DFT results

a Sr2Mg6Zn3(10-10) slab (space group P-62m, #189) (7.4 Å thick film) was studied in r2SCAN+D3(BJ)-ATM, where its work function equals 3.3 eV.

Within DFT-PBEsol, W substituting for Pt in A15 V3Pt (space group Pm-3n) (1 in 8) is found to have a substitution energy of 1.2 eV.

Within TM, P_Se (site 5 of 5) in ordered Hf0.8Zr0.2SSe (space group Cm, #8) (1 of 10 replaced) (remark: doubtful: it includes the strain energy of another functional's geometry) is found to have a substitution energy of 2.2 eV.

Within DFT-r2SCAN, Mn_In in hexagonal gadolinium indate (1 of 6 replaced) is found to have a substitution energy of -0.7 eV.

Ge_As in BaTiAs2O8 (space group C2/m, #12) (1 of 8 replaced) was studied in DFT-r2SCAN (remark: doubtful), where its calculated widest gap near the Fermi level equals 2.463 eV.

ordered Si0.5Ge0.5S2 (space group I41/a, #88) was studied in vdW-DF, where its hole mass (harmonic mean over directions) equals 1.106 m_e, its shear modulus (Hill average) equals 15.79 GPa, its Young's modulus (Hill average) equals 40.19 GPa, its highest zone-centre vibration of the computed cell equals 558.9 cm⁻¹ and its Poisson's ratio (Hill average) equals 0.272.

Within EAM (force field), FeCo4Pt5 (space group Pmmm) is found to have a volume of 13 Å³ per atom.

Within TM, V_Ga⁰ in Ti6CuGa2 (space group P-62m, #189) (27 atoms/cell) is found to have a density of states within about 0.4 eV of the Fermi level of 1.393 states/eV per atom.